Computed values

PET-OMAD-S (machine-learned potential) gives AlInSb2 (Pmm2) a Debye temperature from elastic constants of 224.8 K.
PET-OMat-S (machine-learned potential) gives Al2Sc2InYN6 (Cm) a mean atomic volume of 11.3 A^3/atom.
r2SCAN meta-GGA predicts that Sn3GeO8 (P-4m2) ((110) biaxial strain, ε = +1%) has a strain energy of 1.657 meV per atom and a mean in-plane stress (negative in compression) of 2.065 GPa.
r2SCAN meta-GGA gives Sn2AuZr (P4/mmm) (using the ZrAuGe2 cell parameters) (remark: doubtful) a Fermi-surface average of vF of 5.727 10⁵ m/s.